{"formula": "Si(110) whose top-layer Si atoms each carry one F", "case": "etch step (*Si)SiF3 + Cl(g) → *Si• + SiClF3(g) (Cl• breaking the last Si-Si back bond; once the site has reacted with 2 F2), 1.25 nm² cell", "xc": "rev-vdW-DF2//r2SCAN+rVV10", "remark": "r2SCAN+rVV10 missed its lab check on barriers; a barrierless path may exist; semilocal DFT tends to lower or remove radicals' barriers", "ΔE‡ relative to the adsorbed state [eV]": 0.13, "activation energy of the reverse reaction, measured from the adsorbed products [eV]": 3.58, "overall energy barrier, desorption included (largest energy rise from any state to any later state) [eV]": 0.22}
{"formula": "the product complex of the gas-phase abstraction Ta(CH3O)5 + NH2 → Ta(CH3O)4(HCHO) + NH3", "case": "doublet", "xc": "PBE0-D3(BJ)//ωB97X-D3(BJ)", "remark": "not checked against measurements", "enthalpy relative to the separated reactants at 298 K [kJ mol⁻¹]": -130.9}
{"formula": "near-interface N_C in SiO2/4H-SiC (polar faces)", "case": "3.9 Å into the 4H-SiC from interface 1, the Si face, (0001), of 4H-SiC against SiO2, at a site bonded to 4 Si", "xc": "HISS", "remark": "one site in one model; the same calculation in HSE06 missed its lab check", "(+1/-1) charge transition level above the VBM of 4H-SiC [eV]": 3.61}
{"formula": "Ru", "sg": "P63/mmc", "case": "Ti-N pair (Ti on Ru's site and interstitial N), 96-site supercell, 4.29 Å apart, sharing 1 host neighbour, N beside 6 Ru", "xc": "RPBE on rescaled r2SCAN geometries", "remark": "not checked against measurements; may not be converged with the k-mesh", "E_bind (> 0 attractive, < 0 repulsive) [eV]": -0.016}